| Compound | Symmetry | Theory | Remark | Energy of mixing from SnSiO4 and ZrSiO4 in the Cmmm structure [meV/atom] |
|---|---|---|---|---|
| SnZrSi2O8 | Immm | r²SCAN+rVV10 | doubtful: it includes the strain energy of another functional's geometry | 10.68 |